formula; system; functional; remark; E_seg relative to a substitutional site in bulk Al3Sc (negative if bound) [eV]
Cl on the Al sublattice at the Σ5 (210)[001] symmetric tilt GB of Cu3Au-type Al3Sc; replacing Al at the most compressed boundary site, coverage of one solute atom per 1.12 nm²; r2SCAN meta-GGA; not checked against measurements; -0.16